PBEsol on rescaled r²SCAN geometries run on CoSi2 (space group Fm-3m), free-standing 0.71 nm thick (100) film, 5 atomic layers, both faces Si-terminated, with 7.1 F atoms/nm² adsorbed in an ordered layer on the top face (remark: not checked against measurements) finished: adsorption energy per F atom (against ½ F2, negative if bound, without zero-point energy) = -4.13 eV
RPBE on rescaled r²SCAN geometries run on Ir (space group Fm-3m), free-standing 1.11 nm thick (111) film, 5 atomic layers, with 7.8 F atoms/nm² adsorbed in an ordered layer on the top face (remark: not checked against measurements) finished: adsorption energy per F atom (against ½ F2, negative if bound, without zero-point energy) = -2.14 eV
PBEsol on rescaled r²SCAN geometries run on tetragonal MoSi2 (space group I4/mmm), unsupported (110) film with a thickness of 0.68 nm, made, 3 atomic layers, with 5.6 F atoms/nm² adsorbed in an ordered layer on the top face (remark: not checked against measurements) finished: adsorption energy per F atom (against ½ F2, negative if bound, without zero-point energy) = -3.56 eV
PBEsol on rescaled r²SCAN geometries run on cubic Rh (space group Fm-3m), unsupported (111) film with a thickness of 1.1 nm, made, 5 atomic layers, with 8 F atoms/nm² adsorbed in an ordered layer on the top face (remark: not checked against measurements) finished: adsorption energy per F atom (against ½ F2, negative if bound, without zero-point energy) = -2.46 eV
RPBE on rescaled r²SCAN geometries run on tetragonal WSi2 (space group I4/mmm), unsupported (110) film with a thickness of 0.68 nm, made, 3 atomic layers, with 5.6 F atoms/nm² adsorbed in an ordered layer on the top face (remark: not checked against measurements) finished: adsorption energy per F atom (against ½ F2, negative if bound, without zero-point energy) = -3.43 eV
r²SCAN run on RuAl (space group Pm-3m), free-standing 0.78 nm thick (111) film, 9 atomic layers, both faces Al-terminated, with 6.5 F atoms/nm² adsorbed in an ordered layer on the top face (remark: not checked against measurements) finished: adsorption energy per F atom (against ½ F2, negative if bound, without zero-point energy) = -4.31 eV
RPBE on rescaled r²SCAN geometries run on hexagonal Ru (space group P63/mmc), unsupported (0001) film with a thickness of 0.64 nm, made, 3 atomic layers, with 7.9 F atoms/nm² adsorbed in an ordered layer on the top face (remark: not checked against measurements) finished: adsorption energy per F atom (against ½ F2, negative if bound, without zero-point energy) = -2.65 eV
r²SCAN run on cubic NiAl (space group Pm-3m), unsupported (110) film with a thickness of 3.04 nm, made, 15 atomic layers, with 8.6 F atoms/nm² adsorbed in an ordered layer on the top face (remark: not checked against measurements) finished: adsorption energy per F atom (against ½ F2, negative if bound, without zero-point energy) = -3.86 eV
RPBE on rescaled r²SCAN geometries run on tetragonal NbAs (space group I41md), unsupported (001) film with a thickness of 1.18 nm, made, 8 atomic layers, unlike faces with the top one Nb-terminated, with 8.3 F atoms/nm² adsorbed in an ordered layer on the top face (remark: not checked against measurements) finished: adsorption energy per F atom (against ½ F2, negative if bound, without zero-point energy) = -4.22 eV
RPBE on rescaled r²SCAN geometries run on MoP (space group P-6m2), free-standing 0.8 nm thick (0001) film, 5 atomic layers, both faces Mo-terminated, with 5.5 F atoms/nm² adsorbed in an ordered layer on the top face (remark: not checked against measurements) finished: adsorption energy per F atom (against ½ F2, negative if bound, without zero-point energy) = -3.81 eV
PBEsol on rescaled r²SCAN geometries run on cubic IrAl (space group Pm-3m), unsupported (110) film with a thickness of 1.06 nm, made, 5 atomic layers, with 7.9 F atoms/nm² adsorbed in an ordered layer on the top face (remark: not checked against measurements) finished: adsorption energy per F atom (against ½ F2, negative if bound, without zero-point energy) = -3.38 eV
PBEsol on rescaled r²SCAN geometries run on orthorhombic NiSi (space group Pnma), unsupported (100) film with a thickness of 0.77 nm, made, 12 atomic layers, both faces Si-terminated and cut 0.87 Å above the next Ni layer, with 5.4 F atoms/nm² adsorbed in an ordered layer on the top face (remark: not checked against measurements) finished: adsorption energy per F atom (against ½ F2, negative if bound, without zero-point energy) = -4.20 eV